DFT results

SnS on WSi2N4 | r²SCAN+rVV10 | binding energy 17.82 meV/Å² | spacing 3.424 Å | interface dipole 0.226 eV
MgF2(100) (rutile structure)–Cu(111) interface | r²SCAN+rVV10 (remark: this method failed a lab check: a work of adhesion's change between two substrates) | work of separation 0.37 J/m² | work of adhesion (at most twice the metal's surface energy) 0.37 J/m² | contact angle 143 degrees
tetragonal Ba2CaWO6(101) on a cubic Cu2O(111) substrate | r²SCAN+rVV10 with HSE06 band edges | valence offset (film less substrate) -1.11 eV | conduction offset (film less substrate) 1.18 eV
Mo0.25W0.75S2/MoSeS bilayer | r²SCAN+rVV10 | binding energy 17.68 meV/Å² | spacing 3.399 Å | interface dipole -0.029 eV
Pt3Mg/Al2O3 interface | r²SCAN with HSE06 band edges (remark: a learned potential made the glass; doubtful) | hole barrier 3.911 eV
crystalline HfTaN2/HfSiO4 interface, interfacial oxygen 2 nm⁻² | r2SCAN (remark: a learned potential made the glass) | work function of the parted electrode 5.481 eV | unrelaxed work of separation 1.611 J/m²
Ti2Pd/Ge(100) contact | r²SCAN with HSE06 band edges (remark: this method failed its lab check) | electron barrier 0.45 eV | hole barrier 0.20 eV
film of hexagonal Ru(10-10) on orthorhombic RuP2(101) | r²SCAN+rVV10 with HSE06 band edges (remark: this method failed a lab check: a barrier's change between two metals on one substrate) | electron barrier 0.29 eV | hole barrier 0.76 eV